PBE+D3(BJ) predicts that AgCuAl₃ (112̄0) in No. 156 (8.4 Å film) has a calculated band gap of 0.0 eV.
GGA-PBEsol predicts that ordered HgSe₀.₅Te₀.₅ in No. 160 has a unit-cell parameter a of 4.481 Å, a lattice parameter c of 21.93 Å, a crystal density of 7.937 g cm⁻³, an average nearest-neighbor distance ⟨dNN⟩ of 2.700 Å and a smallest interatomic separation of 2.652 Å.